compound & case & method & remark & result \\
\hline
[Mo(H$_{2}$O)$_{6}$]³⁺ + NH$_{3}$ ⇌ [Mo(NH$_{3}$)(H$_{2}$O)$_{5}$]³⁺ + H$_{2}$O in water & - & r²SCAN-D4/SMD//B3LYP-D4 with 12 explicit outer waters & the same calculation in ωB97M-V/SMD missed its lab check; the method's mean absolute error on like measurements is 1.9 log units & log stability constant (log₁₀ K) at 25 °C 7.5 \\
the aqueous equilibrium [Zn(H2O)6]²⁺ + C6H4N3⁻ ⇌ [Zn(C6H4N3)(H2O)5]⁺ + H2O & ligand, in any protonation state: benzotriazole & ωB97M-V/SMD//B3LYP-D4 with no outer waters & this method missed its lab check; the method's mean absolute error on like measurements is 8.1 log units & log stability constant (log₁₀ K) at 25 °C 6.4; standard free energy of reaction (ΔG°_r, 25 °C) -36.6 kJ mol⁻¹ \\